Calculated properties

Q: What does optB88-vdW give for a S-for-N substitution (next to 1 Al, 1 Ge and 2 Mg) in monoclinic MgAl2GeN4 in Pm (site fraction 1/16) (remark: doubtful: it includes the strain energy of another functional's geometry)?
A: The substitutional energy is 2.55 eV.

Task: estimate the HSE result for tetragonal Cs4RhO4 in I4/m (remark: not the ground state).
Answer: net spin moment 0.33 μ_B/atom

Q: What does r²SCAN give for SrCu2B2O6 in I4/mcm (remark: not the ground state)?
A: The maximum spin magnetic moment on a single atom is 0.671 μB.

Q: What does HSE give for the (101) surface of V6Ga2C in I4/mmm (13.2 Å film) (remark: doubtful: it includes the strain energy of another functional's geometry)?
A: The surface formation energy is 2.47 J/m^2.

Task: estimate the GGA-PBEsol result for In3Al2P5 in Cm.
Answer: cell length a 6.990 Å, unit-cell parameter b 4.047 Å, c 16.65 Å, crystal density 3.940 g cm⁻³, mean NN distance 2.431 Å and average distance between Al and its 4 nearest neighbours 2.414 Å

Task: estimate the r2SCAN+rVV10 result for the (11-20) surface of trigonal SrPb2Te3 in P-3m1 (11.5 Å thick).
Answer: calculated smallest direct gap 1.129 eV

Task: estimate the r2SCAN+SOC result for the (110) surface of orthorhombic TaPt2 in Immm (11.4 Å thick).
Answer: density of states within about 0.2 eV of the Fermi energy 0.471 states/eV per atom

Q: What does r²SCAN give for tetragonal Fr4Na3LiTe4 in I-42m?
A: The formation energy per atom is -1.20 eV/atom.

Task: estimate the GGA-PBEsol result for an Ir-for-Be substitution in B3 BeS (site fraction 1/27).
Answer: calculated electronic gap between occupied and empty levels 0.072 eV

Task: estimate the GGA-PBEsol result for a neutral H interstitial in triclinic Na2SVO4F3 in P-1 (supercell of 44 atoms).
Answer: total magnetic moment per cell 9 μB and maximum spin magnetic moment on a single atom 1.782 μB

Q: What does DD-RSH-CAM give for Br substituting for P in CdSiP2 in I-42d (1 in 16)?
A: The calculated widest DOS gap near the Fermi level E_F is 1.119 eV and the calculated electronic gap between occupied and empty levels is 0.793 eV.
When undoped CdSiP2 (I-42d) is measured, the band gap is 2.2 eV.

Task: estimate the SCAN result for a neutral Sn interstitial in Sn2S3Te in P3m1 (24-atom cell, from the pure elements) (remark: doubtful: it includes the strain energy of another functional's geometry).
Answer: defect formation enthalpy ΔH_f 0.33 eV

Task: estimate the r²SCAN result for an isolated sheet of trigonal SbSeCl in P3m1 (3-layer stack) (remark: doubtful).
Answer: electron affinity (EA) 4.37 eV

Q: What does r2SCAN+D3(BJ) give for Sc7TaPt2Pd4Zn2 in Cm (close pair)?
A: The density of states within about 0.4 eV of the Fermi energy is 0.696 states/eV per atom.

Q: What does r2SCAN+rVV10 give for a Mg-for-Bi substitution (next to 6 Te) in sulphotsumoite (Bi3Te2S) (site fraction 1/18)?
A: The cell length a is 4.298 Å, the c is 23.77 Å, the doped-site bond distance d_avg, averaged over the 6 nearest neighbours is 2.998 Å and the change in average atomic volume is -1.226 %.

Q: What does r²SCAN give for an Au-for-Cu substitution in monoclinic Li2CuRhO4 in P2/m (site fraction 1/4)?
A: The spin polarization ratio near the Fermi energy is -31.70 % and the maximum spin magnetic moment on a single atom is 0.608 μB.

Q: What does rev-vdW-DF2 give for a neutral C interstitial in rhombohedral Hf2RuAl3 in R-3m (24-site supercell, all Δμ = 0 relative to the elemental phases) (remark: doubtful: it includes the strain energy of another functional's geometry)?
A: The defect formation enthalpy ΔH_f is 1.09 eV.

Task: estimate the HSE06+D3 result for an isolated sheet of monoclinic Al2S2Se in C2/m (number of layers: 1).
Answer: electron band mass 0.73 m_0

Task: estimate the LDA result for orthorhombic Sr2Cu3S2O3 in Imm2 (remark: doubtful: the cell and its end members may not have kept one structure).
Answer: formation energy referenced to the Immm phases of Sr2Cu3O5 and Sr2Cu3S5 161.0 meV/atom

Task: estimate the r²SCAN result for orthorhombic La2Ru2Zn in Immm.
Answer: cell length a 4.248 Å, unit-cell parameter b 5.959 Å, c 8.459 Å, crystal density 8.457 g cm⁻³, mean NN distance 2.743 Å and average distance between Zn and its 4 nearest neighbours 2.624 Å

Task: estimate the HSE result for a Mn-for-Li substitution (12-fold site) in rhombohedral Li8PtO6 in R-3 (doped with 12.5% manganese).
Answer: c 15.75 Å, doped-site bond distance d_avg, averaged over the 12 nearest neighbours 2.485 Å and change in average atomic volume 12.34 %

Q: What does GGA-PBEsol give for the (010) surface of orthorhombic CsH2I in Pmmn (11.1 Å thick)?
A: The electron affinity (EA) is 1.12 eV.

Q: What does r²SCAN give for the (110) surface of tetragonal V3Mn2Fe in P4/mmm (8.0 Å thick) (remark: doubtful)?
A: The mean NN distance is 2.527 Å, the slab thickness d between the centres of the outermost atoms is 6.511 Å and the min. internuclear distance is 2.442 Å.

Q: What does r2SCAN+D3(BJ)-ATM give for the (010) surface of monoclinic In2Ga3P2Sb3 in Cm (6.4 Å thick)?
A: The electron affinity (EA) is 4.60 eV.

Task: estimate the r2SCAN+rVV10 result for an isolated sheet of α-RuI3 in R-3 (5-layer stack).
Answer: mean NN distance 2.665 Å, separation of the outermost nuclei along the surface normal 27.97 Å and mean layer spacing 6.231 Å

Q: What does DD-PBE0 give for monoclinic Cd3PI3 in Pm?
A: The calculated widest DOS gap near the Fermi level E_F is 2.522 eV and the calculated electronic gap between occupied and empty levels is 2.522 eV.

Task: estimate the r²SCAN result for an Ir-for-Rh substitution in monoclinic Sr2Rh2Ga3 in C2/m (site fraction 1/8).
Answer: doped-site bond distance d_avg, averaged over the 5 nearest neighbours 2.564 Å and change in average atomic volume 0.140 %

Q: What does GGA-PBEsol give for the neutral Hf self-interstitial in orthorhombic ordered Hf0.25Zr0.75O2 in C222 (36-site supercell, all Δμ = 0 relative to the elemental phases) (remark: doubtful: a label or description may not fit the structure that was computed)?
A: The defect formation enthalpy ΔH_f is 3.35 eV.

Task: estimate the optB88-vdW result for monoclinic Ca2Cu2Ga in C2/c (remark: doubtful: it includes the strain energy of another functional's geometry).
Answer: formation energy per atom -0.34 eV/atom

Task: estimate the PBEsol+DMFT result for the (110) surface of VCrRuGa in F-43m (8.4 Å film).
Answer: max. long-lived d moment (PM state) 3.877 μB and instantaneous d-shell moment (maximum over sites) 4.046 μB

Task: estimate the HSE03 result for a neutral Zn-site vacancy (site 4 of 7) in trigonal HgZn7S4Te4 in P3m1 (supercell of 48 atoms).
Answer: calculated widest DOS gap near the Fermi level E_F 0.485 eV and calculated electronic gap between occupied and empty levels 0.000 eV

Task: estimate the GGA-PBEsol result for Mo12PtGe3 in Pmmm.
Answer: density of states within about 0.4 eV of the Fermi energy 0.528 states/eV per atom